Computed values

## hexagonal YbAuIn(10-10) slab (space group P-62m), 20.2 Å thick film
EV93 results
work function: 2.79 eV

## monoclinic ordered W0.75Mo0.25STe (space group Cm), sheet, 2-layer stack
HSE06 hybrid DFT results
calculated band gap: 1.70 eV

## 4H-NbSe2 (space group P-6m2), Te substituting for Se (site 1 of 4), 12.5% Te
r2SCAN+D3(BJ) results
lattice constant a: 3.483 Å
lattice constant c: 25.63 Å
mean distance from the doped site to its 3 nearest neighbours: 2.793 Å
change in volume per atom: 3.025 %

## Li2ZrF6 (space group P-31m), (10-11) surface, 6.3 Å film
DFT-LDA results
ionization potential: 10.03 eV

## tetragonal Ba2CuZn3Sn4 (space group P-4m2), neutral zinc monovacancy (4-fold site), 30-atom supercell
r2SCAN meta-GGA results
mean outward shift of the defect site's first shell of neighbours: -0.086 Å
largest shift of a host atom: 0.124 Å

## V4AgGaC2 (space group P-6m2), (11-20) surface, 5.8 Å film
HSE12 results
remark: doubtful
calculated band gap: 0.26 eV

## monoclinic HfV3O8 (space group Cm)
HSE06 hybrid DFT results
density of states within about 0.4 eV of the Fermi level: 0.019 states/eV per atom
largest spin moment on one atom: 0.845 μB

## HfVO4 (space group C2/m)
MACE-MPA-0 (machine-learned potential) results
lowest optical phonon at the zone centre (negative if imaginary): 76.25 cm⁻¹

## CaMgBi, (100) film, thickness ≈ 9 Å, indices referred to the ordered cell
DFT (PBEsol) results
work function: 3.67 eV

## orthorhombic Cu2GeS3 (copper germanium sulfide) (space group Imm2), sulfur-site arsenic (next to 3 Cu and 1 Ge), 1 in every 15 substituted
DFT (PBEsol) results
density of states within about 0.4 eV of the Fermi level: 0.216 states/eV per atom

## trigonal Zr2NbCN2 (space group P-3m1)
DFT (PBEsol) results
bulk modulus: 278 GPa

## hexagonal Gd3CuSnS7 (space group P6_3), neutral gadolinium monovacancy, 24-atom supercell
r2SCAN meta-GGA results
net spin moment of the cell: 34.08 μB
largest spin moment on one atom: 6.769 μB

## CaAu4Ag2 (space group I4/mmm), (101) surface, 12.8 Å film
DFT-LDA results
work function: 4.95 eV

## tetragonal CaAg2SnS4(100) slab (space group I-42m), 9.2 Å thick film
HSE06 hybrid DFT results
ionization potential: 6.27 eV

## tetragonal ordered W0.5Mo0.5GeSi (space group P4/mmm)
DFT (PBEsol) results
volume: 14.1 Å³/atom

## rhombohedral LiTbSe2(11-20) slab (space group R-3m), 4.0 Å thick film
r2SCAN meta-GGA results
surface energy: 0.54 J/m2

## tetragonal Co2PtNi2Al5(110) slab (space group P4/mmm), 6.0 Å thick film
DFT (PBEsol) results
work function: 4.92 eV

## tetragonal Hf2TiNi (space group P4/mmm), hafnium-site niobium, 1 in every 16 substituted
PET-OMAD-S (machine-learned potential) results
remark: doubtful: the cells may differ in a second way, such as a distortion that only some of them made, so their differences needn't come from the stated change
substitution energy: 0.13 eV

## RaCd2Sb2 (space group P-3m1), (10-11) surface, 11.1 Å film
r2SCAN meta-GGA results
surface energy: 0.30 J/m2

## monoclinic In2GeGa2Te5 (space group Cm), gallium-site lead (site 2 of 2), 1 in every 6 substituted
HSE06 hybrid DFT results
substitution energy: -0.25 eV

## monoclinic Bi3SbTe2(010) slab (space group C2/c), 13.9 Å thick film
HSE06 hybrid DFT results
remark: doubtful: it includes the strain energy of another functional's geometry
surface energy: 0.17 J/m2

## monoclinic Na4FeO3 (space group Cc), neutral hydrogen interstitial, 48-atom supercell
DFT (PBEsol) results
net spin moment of the cell: 23 μB
largest spin moment on one atom: 3.129 μB

## tetragonal TaMnPt2(100) slab (space group I4/mmm), 7.7 Å thick film
r2SCAN meta-GGA results
magnetic moment: 0.91 μB/atom

## Au7In3 (space group P-3c1), Hg substituting for Au (next to 7 Au and 3 In), 1 in 42
DFT (PBEsol) results
density of states within about 0.4 eV of the Fermi level: 0.242 states/eV per atom